KEuI₃ (Cmcm, No. 63) by r2SCAN+rVV10 shifted to the HSE06 gap -> direct absorption onset at α = 1 μm⁻¹ 3.18 eV, computed optical absorption onset relative to Eg 0.07 eV, direct absorption onset at α = 10 μm⁻¹ 4.03 eV, α_dir(589 nm) 0.00 per μm, ideal solar cell efficiency η (thickness L = 0.5 μm, direct absorption) 2.8 %
C₂₆H₂₂N₆ (P1̄, No. 2) by r2SCAN+rVV10 shifted to the HSE06 gap -> direct absorption onset at α = 1 μm⁻¹ 3.05 eV, computed optical absorption onset relative to Eg 0.11 eV, direct absorption onset at α = 10 μm⁻¹ 3.09 eV, α_dir(589 nm) 0.00 per μm, ideal solar cell efficiency η (thickness L = 0.5 μm, direct absorption) 3.3 %
Na2ZnMn2O6 (C2/m) by r2SCAN+U shifted to the HSE06 gap -> direct absorption onset at α = 1 μm⁻¹ 3.49 eV, computed optical absorption onset relative to Eg 0.09 eV, direct absorption onset at α = 10 μm⁻¹ 4.17 eV, α_dir(589 nm) 0.00 per μm, ideal solar cell efficiency η (thickness L = 0.5 μm, direct absorption) 1.3 %
InGeO₃ (C2/c, No. 15) by r2SCAN shifted to the HSE06 gap -> direct absorption onset at α = 1 μm⁻¹ 2.99 eV, computed optical absorption onset relative to Eg 0.12 eV, direct absorption onset at α = 10 μm⁻¹ 3.29 eV, α_dir(589 nm) 0.00 per μm, ideal solar cell efficiency η (thickness L = 0.5 μm, direct absorption) 4.7 %